Calculated properties

amorphous InGaZnO4 of low density (5.53 g/cm³), In atom (with a share of the trapped electrons; neighbours O at 2.18, 2.28 and 2.42 Å; nearest metal Ga at 3.05 Å; 3.42 Å from the defect) at interstitial H (charge -1; as a hydroxyl; nearest metals Zn at 2.4 Å, Zn at 2.5 Å, Zn at 2.6 Å, In at 3.3 Å and Ga at 3.4 Å) by LAK ΔSCF on r²SCAN geometries (remark: not checked against measurements; a learned potential made the glass; it may ionize in a larger cell; metals trap two of the electrons, and in HSE06 such forms are almost never as stable as charge +1; includes a lasting rearrangement of the glass; without the cell's charged background, about 0.2 eV higher per unit of positive charge) → E<sub>B</sub>(In 3d) − ⟨E<sub>B</sub>(In 3d, defect-free film)⟩ -0.41 eV
non-crystalline In–Ga–Zn oxide with [In]:[Ga]:[Zn] = 4:2:3, metal atom (of those within 4 Å) whose 1s level changes most at interstitial H (charge +1) by LAK ΔSCF on r²SCAN geometries (remark: not checked against measurements; a learned potential made the glass; without the cell's charged background, about 0.2 eV higher per unit of positive charge; some sites aren't minima in HSE06; some sites include a lasting rearrangement of the glass) → In 3d binding energy minus its mean value in the defect-free film (averaged over 9 In sites) 0.14 eV, In 3d CLS (min. of 9 In sites, site BE minus average In BE in the defect-free film) -0.43 eV, shift in In 3d core-electron binding energy (ΔCEBE) from the In average of the film without defects, maximum of 9 indium sites 0.39 eV, mean In 3d core-level binding-energy shift over the 5 sites bonded to 5 O (relative to the In mean in the defect-free film) 0.14 eV, mean In 3d core-level binding-energy shift over the 3 sites bonded to 6 O (relative to the In mean in the defect-free film) 0.06 eV
bixbyite indium oxide, atom: In with 6 O at 2.18 Å by r²SCAN ΔSCF (remark: such values missed their lab check) → In 3d binding energy minus its site-averaged value in the defect-free lattice -0.04 eV
non-crystalline In–Ga–Zn oxide with [In]:[Ga]:[Zn] = 10:1:1, In atom (neighbours O at 2.08, 2.09, 2.09, 2.16 and 2.23 Å; nearest metal In at 3.14 Å), no defects, quench #4 by LAK ΔSCF on r²SCAN geometries (remark: not checked against measurements; a learned potential made the glass) → E<sub>B</sub>(In 3d) − ⟨E<sub>B</sub>(In 3d, defect-free film)⟩ -0.12 eV
non-crystalline In–Ga–Zn oxide with [In]:[Ga]:[Zn] = 5:1:3, In atom (neighbours O at 2.07, 2.08, 2.12 and 2.15 Å; nearest metal Zn at 3.04 Å; 2.39 Å from the defect) at an O vacancy (charge +2; the missing O was bonded to 2 In and 1 Zn; nearest metals Zn at 2.0 Å, In at 2.4 Å, In at 2.5 Å, In at 3.4 Å and In at 3.5 Å) by r²SCAN ΔSCF (remark: not checked against measurements; a learned potential made the glass; without the cell's charged background, about 0.2 eV higher per unit of positive charge) → E<sub>B</sub>(In 3d) − ⟨E<sub>B</sub>(In 3d, defect-free film)⟩ 0.76 eV
amorphous In-Ga-Zn oxide (In:Ga:Zn = 1:1:4), In atom (neighbours O at 2.07, 2.10, 2.15, 2.21 and 2.21 Å; nearest metal Zn at 3.04 Å), defect-free, quenched sample 2 by r²SCAN ΔSCF (remark: not checked against measurements; a learned potential made the glass) → E<sub>B</sub>(In 3d) − ⟨E<sub>B</sub>(In 3d, defect-free film)⟩ 0.10 eV
amorphous In-Ga-Zn oxide (In:Ga:Zn = 3:1:1), In atom (neighbours O at 2.09, 2.10, 2.17, 2.20, 2.23 and 2.31 Å; nearest metal In at 3.14 Å), defect-free, quenched sample 3 by LAK ΔSCF on r²SCAN geometries (remark: not checked against measurements; a learned potential made the glass) → E<sub>B</sub>(In 3d) − ⟨E<sub>B</sub>(In 3d, defect-free film)⟩ -0.29 eV
amorphous In-Ga-O with In:Ga = 3:1, In atom (neighbours O at 2.07, 2.07, 2.12, 2.18 and 2.34 Å; nearest metal In at 3.08 Å; 3.35 Å from the defect) at interstitial H (charge +1; as a hydroxyl; nearest metals Ga at 2.3 Å, In at 2.6 Å, In at 2.8 Å, In at 3.0 Å and In at 3.0 Å) by r²SCAN ΔSCF (remark: not checked against measurements; a learned potential made the glass; without the cell's charged background, about 0.2 eV higher per unit of positive charge) → E<sub>B</sub>(In 3d) − ⟨E<sub>B</sub>(In 3d, defect-free film)⟩ 0.15 eV
amorphous In-Ga oxide (In:Ga = 1:1), In atom (with a share of the trapped electrons; neighbours O at 2.12, 2.34, 2.34, 2.40 and 2.43 Å; nearest metal In at 2.93 Å; 4.24 Å from the defect) at interstitial H (charge -1; as a hydroxyl; nearest metals Ga at 2.5 Å, In at 2.6 Å, Ga at 2.8 Å, In at 3.2 Å and In at 3.3 Å) by HSE06 ΔSCF on r²SCAN geometries (remark: not checked against measurements; a learned potential made the glass; metals trap two of the electrons, and in HSE06 such forms are almost never as stable as charge +1; without the cell's charged background, about 0.2 eV higher per unit of positive charge) → E<sub>B</sub>(In 3d) − ⟨E<sub>B</sub>(In 3d, defect-free film)⟩ -0.38 eV
amorphous In-Ga-Zn oxide (In:Ga:Zn = 3:1:2), In atom (neighbours O at 2.10, 2.12, 2.17 and 2.33 Å; H at 1.85 Å; nearest metal In at 3.04 Å; 1.85 Å from the defect) at an O vacancy holding one H (charge +1; as H on metal; the missing O was bonded to 1 In and 3 Zn; nearest metals Zn at 2.0 Å, In at 2.1 Å, Zn at 2.4 Å, Zn at 2.5 Å and Zn at 3.4 Å) by LAK ΔSCF on r²SCAN geometries (remark: not checked against measurements; a learned potential made the glass; without the cell's charged background, about 0.2 eV higher per unit of positive charge) → E<sub>B</sub>(In 3d) − ⟨E<sub>B</sub>(In 3d, defect-free film)⟩ 0.23 eV
non-crystalline In–Ga–Zn oxide with [In]:[Ga]:[Zn] = 3:2:1, In atom (neighbours O at 2.16, 2.24, 2.24, 2.24, 2.26 and 2.40 Å; H at 1.86 Å; nearest metal In at 3.06 Å; 1.86 Å from the defect) at interstitial H (charge -1; as H on metal; nearest metals In at 1.9 Å, In at 1.9 Å, Zn at 2.7 Å, In at 3.2 Å and In at 3.3 Å) by HSE06 ΔSCF on r²SCAN geometries (remark: not checked against measurements; a learned potential made the glass; usually not the lowest form at this charge; without the cell's charged background, about 0.2 eV higher per unit of positive charge) → E<sub>B</sub>(In 3d) − ⟨E<sub>B</sub>(In 3d, defect-free film)⟩ -0.38 eV
non-crystalline In–Ga–Zn oxide with [In]:[Ga]:[Zn] = 1:3:2, In atom (neighbours O at 2.08, 2.12, 2.13, 2.16 and 2.28 Å; nearest metal Ga at 3.09 Å; 2.58 Å from the defect) at interstitial H (charge +1; as a hydroxyl; nearest metals Ga at 2.4 Å, Zn at 2.6 Å, In at 2.6 Å, Ga at 2.7 Å and Zn at 2.9 Å) by HSE06 ΔSCF on r²SCAN geometries (remark: not checked against measurements; a learned potential made the glass; without the cell's charged background, about 0.2 eV higher per unit of positive charge) → E<sub>B</sub>(In 3d) − ⟨E<sub>B</sub>(In 3d, defect-free film)⟩ 0.45 eV